{"formula": "(11-20) Mg surface", "sg": "R-3m", "case": "9.6 Å thick film", "xc": "DFT-LDA", "γ_surf [J m-2]": 0.9, "expt.": "Mg (P63/mmc): mean surface energy = 0.79 J/m²"}
{"formula": "(11-20) wurtzite InSb surface", "case": "7.0 Å thick film", "xc": "DFT-LDA", "remark": "doubtful: it includes the strain energy of another functional's geometry", "γ_surf [J m-2]": 0.5}
{"formula": "GeSi2N4", "sg": "P21/m", "case": "(010) surface, 7.4 Å film", "xc": "MACE-MPA-0 (machine-learned potential)", "γ_surf [J m-2]": 2.3}
{"formula": "(11-20) Mg2LaTaO6 surface", "sg": "R-3", "case": "8.4 Å thick film", "xc": "RPBE", "remark": "doubtful: it includes the strain energy of another functional's geometry", "γ_surf [J m-2]": 0.7}
{"formula": "(100) alpha-Nb2C surface", "sg": "Pnma", "case": "21.7 Å thick film", "xc": "DFT (PBE)", "remark": "doubtful: it includes the strain energy of another functional's geometry", "γ_surf [J m-2]": 3.1}
{"formula": "(100) ReGe2 surface", "sg": "C2/m", "case": "4.0 Å thick film", "xc": "DFT (PBEsol)", "γ_surf [J m-2]": 1.9}
{"formula": "Fe3NiB2", "sg": "Fmm2", "case": "(110) surface, 3.5 Å film", "xc": "DFT-LDA", "γ_surf [J m-2]": 3.1}
{"formula": "(10-11) BaCd2Sb2 surface", "sg": "P-3m1", "case": "11.0 Å thick film", "xc": "DFT-LDA", "remark": "doubtful: it includes the strain energy of another functional's geometry", "γ_surf [J m-2]": 0.4}
{"formula": "(0001) WRu3 surface", "sg": "P63/mmc", "case": "8.6 Å thick film", "xc": "WC", "remark": "doubtful: it includes the strain energy of another functional's geometry", "γ_surf [J m-2]": 2.8}
{"formula": "ScAlN2", "sg": "P4/mmm", "case": "(110) surface, 12.9 Å film", "xc": "DFT-LDA", "remark": "doubtful: it includes the strain energy of another functional's geometry", "γ_surf [J m-2]": 1.3}
{"formula": "(001) WPt surface", "sg": "Pmma", "case": "10.0 Å thick film", "xc": "rev-vdW-DF2", "remark": "doubtful: it includes the strain energy of another functional's geometry", "γ_surf [J m-2]": 2.6}
{"formula": "(110) zinc-blende HgSe surface", "case": "11.1 Å thick film", "xc": "DFT (PBEsol)", "remark": "doubtful: it includes the strain energy of another functional's geometry", "γ_surf [J m-2]": 0.2}
{"formula": "(001) PtCu2 surface", "sg": "P21/m", "case": "12.8 Å thick film", "xc": "EAM (force field)", "γ_surf [J m-2]": 2.6}
{"formula": "(001) CsI3 surface", "sg": "Pnma", "case": "5.0 Å thick film", "xc": "DFT-LDA", "remark": "doubtful: it includes the strain energy of another functional's geometry", "γ_surf [J m-2]": 0.1}
{"formula": "(010) Ti3Cu2Al surface", "sg": "Pmmn", "case": "8.3 Å thick film", "xc": "PET-OMat-S (machine-learned potential)", "γ_surf [J m-2]": 1.9}
{"formula": "wurtzite ZnO", "sg": "P63mc", "case": "(10-10) surface, 8.5 Å film", "xc": "DFT (PBEsol)", "remark": "doubtful: it includes the strain energy of another functional's geometry", "γ_surf [J m-2]": 0.9}